[RPBE-D3//r2SCAN+rVV10] TeEt2 adsorbed on α-cristobalite SiO2(101) with 4.9 single silanols per nm², not dissociated, surface concentration 0.61E14 cm-2 (remark: the same calculation in r2SCAN+rVV10 missed its lab check): adsorption energy (negative if bound) = -0.69 eV